Relaxed structures from a DFT study of interstitial O near the interface of orthorhombic HfO2(100) on amorphous SiO2

They can include metastable forms and reference structures, such as a clean host or a free molecule. Learned potentials proposed many of the starting structures, and made any amorphous part.

A periodic cell (Hf50O175Si37, charge -1, net moment 1 μB), relaxed in r2SCAN:
262
Lattice="11.2608 0 0 0.0512 11.2991 0 0 0 25.829" pbc="T T T"
O 9.644 7.964 0.003
O 11.155 10.214 0.019
O 6.703 1.066 0.144
O 2.874 5.999 0.166
O 4.934 7.622 0.212
O 9.27 1.89 0.296
O 0.344 6.751 0.319
O 7.235 8.83 0.278
O 4.85 4.118 0.423
O 2.443 10.904 0.382
Hf 2.41 1.824 0.951
Hf 9.07 4.1 0.957
Hf 1.088 4.943 0.962
Hf 3.551 9.294 1.104
Hf 11.26 8.569 1.179
Hf 4.623 5.856 1.291
Hf 6.81 10.68 1.258
Hf 10.425 0.605 1.442
Hf 5.871 2.77 1.366
Hf 8.203 7.363 1.408
O 8.757 10.687 1.75
O 4.229 1.56 1.775
O 10.866 3.655 1.828
O 6.567 6.152 1.854
O 1.86 8.4 1.886
O 0.961 1.071 2.439
O 7.676 3.286 2.419
O 2.018 3.379 2.421
O 5.328 10.018 2.381
O 9.908 7.883 2.542
O 8.872 5.565 2.558
O 4.166 7.86 2.635
O 6.459 0.986 2.738
O 3.228 5.551 2.664
O 11.01 10.175 2.655
O 0.736 6.08 2.933
O 5.295 3.964 3.03
O 7.497 8.587 3.017
O 3.031 10.634 3.005
O 9.767 1.582 3.124
Hf 4.611 0.466 3.628
Hf 0.266 2.828 3.61
Hf 7.04 5.056 3.631
Hf 2.438 7.286 3.616
Hf 9.257 9.649 3.716
Hf 3.419 4.03 4.012
Hf 10.288 6.265 4.001
Hf 5.646 8.528 3.963
Hf 1.27 10.824 3.966
Hf 7.907 1.75 4.061
O 3.497 1.935 4.436
O 5.799 6.462 4.446
O 10.323 4.212 4.5
O 1.254 8.731 4.5
O 8.051 10.987 4.547
O 0.539 1.28 4.997
O 7.265 3.524 5.05
O 9.535 8.059 5.032
O 5.071 10.265 4.984
O 2.729 5.786 5.112
O 1.677 3.525 5.206
O 8.45 5.763 5.154
O 3.917 8.014 5.211
O 10.703 10.338 5.232
O 6.196 1.241 5.386
O 9.168 2.024 5.731
O 4.601 4.183 5.719
O 0.151 6.497 5.731
O 2.469 11.051 5.693
O 6.889 8.706 5.771
Hf 2.326 1.804 6.271
Hf 9.086 4.041 6.283
Hf 4.538 6.274 6.255
Hf 0.057 8.594 6.258
Hf 6.88 10.755 6.414
Hf 8.071 7.27 6.539
Hf 10.396 0.675 6.584
Hf 3.601 9.613 6.559
Hf 5.851 2.861 6.674
Hf 1.353 5.106 6.662
O 6.387 5.875 6.944
O 10.929 3.906 7.132
O 1.903 8.46 7.112
O 8.786 10.918 7.108
O 4.117 1.739 7.181
O 0.88 1.156 7.593
O 9.76 8.009 7.624
O 5.222 10.288 7.552
O 7.63 3.402 7.722
O 3.137 5.634 7.689
O 8.85 5.591 7.759
O 4.288 7.914 7.809
O 11.084 10.182 7.779
O 2 3.396 7.931
O 6.523 1.113 8.009
O 0.731 6.255 8.335
O 9.767 1.765 8.44
O 7.259 7.536 8.434
O 7.326 9.578 8.391
O 3.035 10.755 8.367
O 5.241 3.877 8.456
Hf 4.708 0.617 8.93
Hf 0.194 2.898 8.947
Hf 6.912 5.254 8.869
Hf 2.505 7.399 8.859
Hf 9.291 9.824 8.861
Hf 10.132 6.449 9.161
Hf 1.243 10.813 9.158
Hf 5.684 8.604 9.275
Hf 7.904 1.959 9.355
Hf 3.433 4.028 9.353
O 1.21 8.728 9.649
O 5.466 6.411 9.671
O 10.285 4.36 9.825
O 3.499 1.942 9.968
O 8.308 0.004 10.06
O 0.651 1.251 10.094
O 9.528 8.214 10.201
O 5.145 10.435 10.227
O 2.669 5.825 10.257
O 7.256 3.745 10.396
O 8.385 5.975 10.379
O 10.714 10.384 10.361
O 3.86 8.175 10.525
O 6.169 1.464 10.627
O 1.587 3.545 10.631
O 11.216 6.576 11.011
O 6.918 8.887 10.992
O 4.566 4.248 11.108
O 2.265 10.824 11.123
O 9.096 2.246 11.184
Hf 4.4 6.364 11.449
Hf 0.13 8.661 11.421
Hf 2.164 1.577 11.501
Hf 9.002 4.291 11.475
Hf 6.698 10.925 11.642
Hf 9.886 0.424 11.672
Hf 1.191 5.278 11.83
Hf 8.204 7.555 11.822
Hf 5.887 3.044 12.099
O 6.341 6.342 12.128
O 1.81 8.216 12.295
Hf 3.348 9.475 12.272
O 10.803 4 12.509
O 0.266 1.488 12.592
O 8.411 11.021 12.624
O 2.967 5.782 12.833
O 9.868 8.172 12.868
O 10.958 10.311 12.918
O 3.469 1.028 12.95
O 8.749 5.804 12.972
O 6.087 1.265 13.124
O 5.161 10.359 13.058
O 7.455 3.788 13.218
O 4.589 7.715 13.166
O 1.889 3.272 13.252
Si 0.273 2.874 13.39
Si 6.077 7.2 13.549
O 4.548 3.418 13.623
O 7.276 8.23 13.553
Si 4.781 0.517 13.759
O 0.758 5.855 13.772
Si 10.309 9.276 13.995
Si 7.793 5.139 14.124
O 2.726 9.852 14.158
Si 2.24 6.105 14.316
Si 3.149 3.5 14.375
O 6.45 5.977 14.599
O 0.314 8.725 14.825
O 10.995 2.696 14.858
O 9.182 9.608 15.114
O 2.844 4.868 15.178
O 2.533 7.42 15.183
Si 1.895 8.914 15.152
O 4.751 0.671 15.393
O 2.828 2.335 15.469
O 8.684 4.973 15.464
O 0.388 0.294 15.95
Si 11.035 1.763 16.171
Si 4.079 1.822 16.346
O 9.498 7.348 16.425
O 5.016 3.157 16.525
O 9.484 1.556 16.584
Si 9.199 8.939 16.599
Si 9.393 5.762 16.694
O 1.827 9.515 16.683
O 10.79 5.009 17.035
Si 0.59 10.456 17.121
O 0.558 2.617 17.3
O 7.47 3.086 17.27
O 7.773 9.14 17.404
O 10.437 9.663 17.383
Si 6.012 3.586 17.72
Si 8.659 2.171 17.822
O 3.668 1.384 17.863
Si 11.054 3.8 18.096
O 6.071 5.16 18.134
O 8.614 5.564 18.084
O 0.922 11.286 18.478
O 8.005 0.959 18.655
O 9.695 3.092 18.675
Si 7.065 8.9 18.869
O 5.557 2.749 19.026
Si 7.322 5.8 18.983
O 5.45 9.043 19.157
Si 4.252 1.845 19.321
O 0.681 4.306 19.321
O 7.302 7.37 19.284
O 1.276 6.885 19.67
Si 8.416 0.087 19.946
O 7.782 9.93 19.891
Si 0.336 10.931 19.939
O 10.046 11.262 20.014
O 4.724 0.537 20.12
O 0.537 9.351 20.073
O 3.293 2.654 20.371
O 7.47 5.052 20.402
Si 1.167 5.418 20.353
O 3.077 8.719 20.398
Si 1.543 8.216 20.56
Si 4.686 8.772 20.586
O 2.638 5.093 20.907
O 0.992 0.465 21.111
O 7.969 0.89 21.248
O 5.084 4.354 21.179
O 5.189 7.418 21.323
Si 3.574 3.898 21.412
O 0.184 5.497 21.642
Si 4.691 0.172 21.702
Si 6.583 4.614 21.677
O 5.078 9.903 21.685
O 1.074 7.914 22.085
O 3.26 0.422 22.342
O 7.225 3.26 22.254
Si 7.234 1.665 22.42
Si 1.692 0.668 22.538
O 5.739 1.07 22.542
O 6.498 5.763 22.818
Si 0.455 6.591 22.816
Si 5.459 7.01 22.875
O 3.393 3.665 23.01
O 1.404 2.148 23.125
O 4.077 6.673 23.624
O 1.23 10.887 23.641
O 10.353 6.74 23.66
O 6.171 8.208 23.726
O 8.09 1.393 23.768
O 1.617 6.178 23.841
Si 2.526 2.844 24.116
Si 2.818 6.938 24.649
O 3.319 1.719 24.936
O 2.641 8.467 25.138
Si 5.865 8.664 25.232
Si 1.141 11.06 25.232
Si 7.901 1.911 25.262
Si 10.144 6.414 25.253
O 1.886 3.568 25.473
O 10.637 4.766 25.504
O 7.409 3.411 25.609
O 5.192 10.09 25.603
O 0.587 1.23 25.75
O 8.597 5.872 25.792

A periodic cell (Hf50O175Si37, net moment 2 μB), relaxed in r2SCAN:
262
Lattice="11.2608 0 0 0.0512 11.2991 0 0 0 25.829" pbc="T T T"
O 9.637 7.966 -0.002
O 11.15 10.218 0.024
O 6.696 1.067 0.139
O 2.864 6.003 0.165
O 4.925 7.631 0.211
O 9.263 1.887 0.3
O 0.33 6.748 0.321
O 7.227 8.83 0.279
O 4.841 4.117 0.426
O 2.439 10.905 0.384
Hf 2.407 1.824 0.939
Hf 9.07 4.099 0.944
Hf 1.08 4.936 0.941
Hf 3.543 9.286 1.087
Hf 11.251 8.567 1.173
Hf 4.616 5.861 1.276
Hf 6.803 10.682 1.251
Hf 10.423 0.599 1.436
Hf 5.87 2.769 1.355
Hf 8.197 7.362 1.399
O 4.225 1.559 1.776
O 10.864 3.658 1.828
O 8.75 10.681 1.753
O 6.558 6.15 1.853
O 1.851 8.401 1.887
O 0.955 1.068 2.444
O 7.674 3.292 2.414
O 2.018 3.379 2.417
O 5.33 10.027 2.396
O 9.9 7.881 2.538
O 8.868 5.563 2.552
O 4.164 7.87 2.636
O 6.462 0.993 2.729
O 3.24 5.555 2.667
O 10.999 10.173 2.663
O 0.738 6.077 2.935
O 5.295 3.949 3.039
O 7.491 8.578 3.023
O 3.024 10.633 3.017
O 9.766 1.588 3.122
Hf 4.6 0.476 3.606
Hf 0.266 2.817 3.602
Hf 7.034 5.06 3.621
Hf 2.429 7.287 3.602
Hf 9.243 9.642 3.708
Hf 7.912 1.776 4.028
Hf 3.413 4.022 3.995
Hf 10.285 6.253 3.987
Hf 5.641 8.534 3.965
Hf 1.263 10.817 3.969
O 3.474 1.923 4.435
O 10.312 4.195 4.502
O 5.801 6.473 4.454
O 1.235 8.723 4.5
O 8.05 11.011 4.539
O 0.515 1.266 5.009
O 9.539 8.044 5.024
O 5.063 10.285 5.01
O 7.266 3.53 5.051
O 2.722 5.782 5.104
O 8.445 5.758 5.143
O 1.671 3.514 5.202
O 3.915 8.021 5.213
O 10.67 10.324 5.242
O 6.167 1.269 5.344
O 4.591 4.178 5.717
O 0.14 6.484 5.735
O 2.457 11.028 5.709
O 9.128 1.993 5.753
O 6.92 8.753 5.771
Hf 4.519 6.266 6.238
Hf 2.322 1.786 6.266
Hf 9.079 4.037 6.276
Hf 0.051 8.582 6.252
Hf 6.846 10.839 6.327
Hf 8.079 7.279 6.502
Hf 10.361 0.638 6.589
Hf 1.345 5.084 6.638
Hf 3.623 9.612 6.568
Hf 5.84 2.872 6.674
O 6.377 5.88 6.939
O 10.92 3.894 7.13
O 1.901 8.471 7.103
O 4.128 1.692 7.177
O 8.697 10.802 7.167
O 0.863 1.137 7.58
O 9.731 8.019 7.642
O 5.341 10.172 7.612
O 7.625 3.412 7.726
O 3.12 5.613 7.679
O 8.843 5.605 7.748
O 4.243 7.889 7.795
O 11.094 10.18 7.774
O 1.999 3.371 7.921
O 6.532 1.109 7.989
O 0.722 6.247 8.321
O 7.144 7.547 8.344
O 9.759 1.736 8.43
O 5.235 3.871 8.447
O 3.087 10.73 8.365
Hf 2.464 7.375 8.842
Hf 0.194 2.883 8.932
Hf 6.905 5.264 8.859
Hf 9.352 9.834 8.919
Hf 4.736 0.605 8.952
O 7.357 9.511 8.958
Hf 10.137 6.443 9.148
Hf 1.271 10.811 9.143
Hf 3.423 4.024 9.342
Hf 5.563 8.579 9.258
Hf 7.912 1.973 9.354
O 1.202 8.723 9.639
O 5.43 6.395 9.659
O 10.281 4.355 9.811
O 3.514 1.931 9.956
O 8.366 0.052 10.101
O 0.667 1.246 10.075
O 9.551 8.211 10.221
O 2.656 5.817 10.255
O 5.106 10.428 10.297
O 7.256 3.756 10.397
O 8.386 5.984 10.358
O 10.752 10.392 10.375
O 3.844 8.166 10.511
O 6.178 1.468 10.613
O 1.589 3.536 10.62
O 11.221 6.571 11.013
O 6.942 8.889 11.027
O 4.554 4.244 11.103
O 2.263 10.824 11.106
O 9.107 2.266 11.188
Hf 4.384 6.354 11.443
Hf 0.167 8.664 11.439
Hf 2.169 1.579 11.491
Hf 9.014 4.289 11.465
Hf 9.893 0.435 11.686
Hf 6.704 10.989 11.676
Hf 1.195 5.27 11.836
Hf 8.286 7.518 11.818
Hf 5.883 3.074 12.106
O 6.346 6.351 12.1
O 1.848 8.232 12.288
Hf 3.381 9.509 12.263
O 10.806 4.002 12.512
O 0.28 1.495 12.579
O 8.411 11.067 12.653
O 2.973 5.783 12.836
O 3.476 1.016 12.937
O 9.904 8.162 12.885
O 10.956 10.313 12.921
O 8.766 5.814 12.97
O 6.08 1.287 13.114
O 4.596 7.742 13.128
O 5.194 10.373 13.086
O 1.894 3.282 13.249
O 7.442 3.822 13.224
Si 0.28 2.875 13.394
O 7.263 8.305 13.44
Si 6.083 7.234 13.496
O 4.548 3.433 13.623
Si 4.782 0.53 13.774
O 0.763 5.876 13.766
Si 10.331 9.277 14.013
Si 7.804 5.162 14.132
O 2.75 9.871 14.145
Si 2.244 6.119 14.319
Si 3.148 3.513 14.382
O 6.496 6.067 14.585
O 0.347 8.736 14.823
O 10.994 2.685 14.854
Si 1.927 8.932 15.15
O 9.189 9.586 15.118
O 2.839 4.879 15.182
O 2.563 7.437 15.167
O 4.761 0.695 15.399
O 2.831 2.341 15.464
O 8.685 4.983 15.467
O 0.391 0.29 15.948
Si 11.031 1.755 16.174
Si 4.079 1.841 16.357
O 9.518 7.342 16.426
O 5.01 3.179 16.531
O 9.478 1.551 16.579
Si 9.218 8.931 16.616
Si 9.403 5.76 16.708
O 1.861 9.532 16.675
O 10.795 4.997 17.034
Si 0.613 10.457 17.123
O 0.558 2.608 17.298
O 7.467 3.091 17.263
O 7.795 9.132 17.418
O 10.466 9.654 17.379
Si 6.014 3.595 17.728
Si 8.652 2.169 17.818
O 3.665 1.394 17.865
Si 11.055 3.789 18.1
O 6.081 5.167 18.144
O 8.622 5.565 18.093
O 0.947 11.281 18.479
O 7.991 0.96 18.649
O 9.692 3.086 18.672
Si 7.076 8.898 18.882
O 5.558 2.751 19.029
Si 7.332 5.802 18.999
O 5.458 9.035 19.155
Si 4.253 1.848 19.326
O 0.682 4.295 19.324
O 7.319 7.371 19.304
O 1.266 6.88 19.664
Si 8.419 0.094 19.939
O 7.783 9.937 19.899
Si 0.339 10.929 19.934
O 10.051 11.272 19.978
O 4.722 0.535 20.118
O 0.53 9.348 20.072
O 3.294 2.656 20.374
O 7.477 5.046 20.413
Si 1.164 5.414 20.35
O 3.073 8.712 20.381
Si 1.54 8.212 20.551
Si 4.682 8.764 20.577
O 2.634 5.096 20.91
O 0.987 0.459 21.113
O 7.992 0.904 21.245
O 5.085 4.359 21.177
O 5.181 7.411 21.32
Si 3.575 3.903 21.409
O 0.179 5.493 21.639
Si 4.692 0.165 21.698
Si 6.583 4.612 21.684
O 5.068 9.894 21.679
O 1.08 7.908 22.08
O 3.264 0.422 22.344
O 7.215 3.258 22.268
Si 7.239 1.661 22.415
Si 1.694 0.663 22.534
O 5.749 1.052 22.537
O 6.492 5.762 22.825
Si 0.45 6.59 22.807
Si 5.453 7.009 22.87
O 3.396 3.669 23.009
O 1.406 2.142 23.126
O 4.071 6.677 23.627
O 1.232 10.883 23.641
O 10.348 6.744 23.654
O 6.163 8.21 23.723
O 8.094 1.387 23.767
O 1.604 6.176 23.845
Si 2.529 2.842 24.107
Si 2.807 6.938 24.642
O 3.323 1.722 24.938
O 2.629 8.465 25.142
Si 10.136 6.416 25.242
Si 5.86 8.667 25.225
Si 1.138 11.059 25.228
Si 7.899 1.909 25.256
O 1.883 3.565 25.467
O 10.63 4.763 25.493
O 7.405 3.409 25.609
O 5.188 10.092 25.608
O 0.584 1.228 25.752
O 8.592 5.872 25.788

A periodic cell (Hf50O175Si37, charge -1, net moment 1 μB), relaxed in r2SCAN:
262
Lattice="11.2608 0 0 0.0512 11.2991 0 0 0 25.829" pbc="T T T"
O 9.64 7.977 0.012
O 11.16 10.218 0.019
O 6.699 1.078 0.13
O 2.874 6.014 0.162
O 4.931 7.635 0.22
O 9.268 1.906 0.292
O 0.343 6.77 0.324
O 7.232 8.843 0.271
O 4.849 4.143 0.407
O 2.443 10.916 0.385
Hf 2.394 1.84 0.952
Hf 9.074 4.117 0.954
Hf 1.093 4.967 0.977
Hf 3.542 9.299 1.105
Hf 11.247 8.581 1.192
Hf 5.866 2.795 1.347
Hf 4.616 5.868 1.299
Hf 6.801 10.694 1.256
Hf 10.42 0.611 1.435
Hf 8.191 7.377 1.411
O 8.751 10.701 1.736
O 4.215 1.594 1.779
O 10.867 3.681 1.835
O 6.559 6.171 1.862
O 1.851 8.415 1.883
O 0.949 1.084 2.445
O 7.665 3.314 2.404
O 2.014 3.385 2.43
O 5.32 10.043 2.403
O 3.191 5.56 2.645
O 8.861 5.582 2.569
O 4.151 7.87 2.647
O 9.892 7.897 2.557
O 6.45 1.013 2.703
O 10.993 10.191 2.661
O 0.715 6.099 2.94
O 5.282 3.999 3.016
O 7.479 8.609 3.001
O 3.019 10.661 3.014
O 9.761 1.612 3.1
Hf 4.597 0.506 3.61
Hf 0.262 2.835 3.615
Hf 7.04 5.087 3.648
Hf 2.415 7.301 3.621
Hf 9.238 9.655 3.715
Hf 7.907 1.802 4.002
Hf 3.412 4.054 4.011
Hf 10.266 6.272 4.026
Hf 5.633 8.553 3.975
Hf 1.26 10.834 3.98
O 3.477 1.951 4.454
O 10.299 4.204 4.506
O 5.801 6.488 4.462
O 1.239 8.754 4.488
O 8.028 11.035 4.497
O 0.497 1.284 5.021
O 7.256 3.542 5.034
O 9.52 8.071 5.049
O 5.032 10.313 5.029
O 2.745 5.806 5.096
O 1.672 3.534 5.204
O 8.447 5.769 5.201
O 3.915 8.049 5.236
O 10.662 10.344 5.224
O 6.129 1.289 5.285
O 9.106 1.989 5.708
O 4.628 4.231 5.715
O 0.185 6.526 5.71
O 6.892 8.771 5.704
O 2.444 11.035 5.717
Hf 2.298 1.79 6.278
Hf 9.088 4.026 6.303
Hf 4.551 6.325 6.27
Hf 0.062 8.615 6.266
Hf 6.811 10.856 6.273
Hf 10.313 0.623 6.607
Hf 5.81 2.862 6.648
Hf 1.371 5.136 6.644
Hf 8.076 7.363 6.581
Hf 3.629 9.634 6.629
O 10.941 4.018 7.116
O 6.39 6.121 7.059
O 1.913 8.496 7.114
O 8.627 10.716 7.11
O 4.112 1.692 7.199
O 0.821 1.14 7.583
O 9.866 7.931 7.636
O 7.565 3.458 7.675
O 3.157 5.634 7.672
O 5.395 10.199 7.681
O 8.77 5.635 7.813
O 4.284 7.937 7.839
O 10.998 10.185 7.771
O 6.523 1.158 7.927
O 2.004 3.37 7.894
O 9.72 2.013 8.221
O 0.762 6.221 8.346
O 7.466 8.254 8.345
O 5.23 3.912 8.425
O 3.05 10.751 8.367
Hf 0.189 2.906 8.893
Hf 6.917 5.224 8.882
Hf 2.514 7.377 8.867
Hf 9.097 9.66 8.884
Hf 4.756 0.583 8.975
Hf 1.185 10.755 9.127
Hf 10.155 6.413 9.172
Hf 7.896 2.015 9.282
Hf 3.423 3.99 9.338
Hf 5.69 8.676 9.328
O 1.211 8.684 9.632
O 8.885 0.298 9.659
O 5.63 6.528 9.67
O 7.312 10.296 9.734
O 10.282 4.345 9.813
O 3.506 1.907 9.954
O 0.518 1.213 10.076
O 2.713 5.773 10.233
O 9.484 8.128 10.262
O 10.73 10.231 10.347
O 7.236 3.723 10.396
O 8.361 5.943 10.382
O 4.842 10.409 10.415
O 3.832 8.107 10.496
O 6.212 1.377 10.559
O 1.586 3.498 10.594
O 11.245 6.533 11.006
O 4.608 4.229 11.058
O 2.164 10.817 11.098
O 9.084 2.253 11.178
O 6.644 8.659 11.177
Hf 4.457 6.351 11.425
Hf 0.126 8.608 11.436
Hf 9.996 0.429 11.539
Hf 2.14 1.534 11.47
Hf 9.015 4.261 11.476
Hf 6.583 10.819 11.671
Hf 1.228 5.24 11.813
Hf 8.181 7.486 11.875
Hf 5.909 3.014 12.085
O 6.346 6.187 12.204
Hf 3.366 9.5 12.178
O 1.84 8.225 12.271
O 8.423 10.93 12.287
O 10.821 3.991 12.496
O 0.297 1.487 12.593
O 2.997 5.772 12.789
O 3.451 0.991 12.907
O 9.861 8.148 12.889
O 10.927 10.32 12.9
O 8.756 5.758 12.99
O 6.048 1.213 13.081
O 1.904 3.291 13.23
O 7.471 3.728 13.233
O 4.61 7.654 13.156
O 5.134 10.303 13.155
Si 0.293 2.875 13.387
O 4.558 3.394 13.585
Si 6.066 7.101 13.596
O 7.282 8.12 13.631
O 0.795 5.858 13.739
Si 4.74 0.491 13.768
Si 10.305 9.283 13.982
Si 7.797 5.081 14.144
O 2.716 9.883 14.087
Si 3.166 3.524 14.348
Si 2.278 6.132 14.271
O 6.448 5.887 14.659
O 0.32 8.742 14.804
O 11.015 2.708 14.855
O 2.896 4.903 15.14
O 2.551 7.451 15.135
Si 1.908 8.944 15.094
O 9.179 9.63 15.1
O 4.728 0.699 15.393
O 2.823 2.371 15.448
O 8.719 4.944 15.467
O 0.386 0.312 15.949
Si 11.034 1.779 16.171
Si 4.062 1.857 16.341
O 9.495 7.355 16.398
O 5.007 3.186 16.515
O 9.478 1.584 16.574
Si 9.207 8.947 16.583
O 1.853 9.541 16.631
Si 9.403 5.771 16.688
O 10.804 5.034 17.05
Si 0.61 10.458 17.099
O 0.553 2.629 17.307
O 7.458 3.11 17.261
O 7.789 9.154 17.401
O 10.459 9.659 17.36
Si 6.002 3.616 17.711
Si 8.65 2.197 17.813
O 3.645 1.425 17.857
Si 11.053 3.816 18.103
O 6.067 5.188 18.127
O 8.612 5.585 18.073
O 0.955 11.268 18.467
O 7.992 0.987 18.647
O 9.685 3.116 18.67
Si 7.074 8.919 18.863
O 5.541 2.78 19.017
Si 7.323 5.822 18.975
O 5.456 9.059 19.148
Si 4.239 1.874 19.315
O 0.678 4.311 19.335
O 7.31 7.391 19.285
O 1.268 6.896 19.671
Si 8.423 0.112 19.929
O 7.786 9.956 19.883
Si 0.343 10.94 19.925
O 10.056 11.292 19.962
O 4.713 0.56 20.104
O 0.523 9.359 20.085
O 3.286 2.677 20.375
O 7.464 5.069 20.392
Si 1.162 5.431 20.359
O 3.073 8.733 20.382
Si 1.541 8.229 20.559
Si 4.684 8.789 20.573
O 2.633 5.114 20.916
O 0.988 0.474 21.106
O 7.998 0.912 21.243
O 5.08 4.37 21.185
O 5.184 7.437 21.317
Si 3.569 3.918 21.418
O 0.177 5.514 21.647
Si 4.69 0.193 21.685
Si 6.583 4.633 21.671
O 5.072 9.923 21.668
O 1.084 7.924 22.087
O 7.23 3.279 22.244
O 3.263 0.446 22.334
Si 7.244 1.683 22.406
Si 1.692 0.681 22.532
O 5.749 1.085 22.517
O 6.5 5.785 22.809
Si 0.455 6.608 22.82
Si 5.455 7.028 22.868
O 3.386 3.682 23.016
O 1.4 2.159 23.126
O 4.075 6.684 23.618
O 1.238 10.898 23.639
O 10.354 6.763 23.665
O 6.157 8.229 23.724
O 8.092 1.411 23.76
O 1.614 6.19 23.845
Si 2.518 2.858 24.121
Si 2.819 6.951 24.646
O 3.313 1.734 24.941
O 2.648 8.481 25.135
Si 5.858 8.676 25.234
Si 1.145 11.065 25.23
Si 7.9 1.925 25.256
Si 10.145 6.431 25.258
O 1.878 3.58 25.482
O 10.64 4.785 25.507
O 7.408 3.425 25.603
O 5.186 10.102 25.616
O 0.582 1.234 25.747
O 8.596 5.885 25.795
